Calculated properties

r²SCAN on r²SCAN+rVV10 geometries run on vacuum-separated ZrO2 (111) slab containing 6 cation planes and constructed from the non-centrosymmetric orthorhombic structure (space group Pca2_1), polar axis c, with 1 × (OH⁻ added on the positive face and H⁺ added on the negative face), doped with 2 N for O and 1 O vacancy per 46 Å² cell, dopants in the outermost cation layer at the polarization's negative face (remark: the same calculation in r2SCAN+rVV10 missed its lab check; includes a lasting rearrangement of the host; the doped film is only metastable with the dopants in the middle) finished: dopant segregation energy with respect to the film centre (negative if favourable) = -0.691 eV per N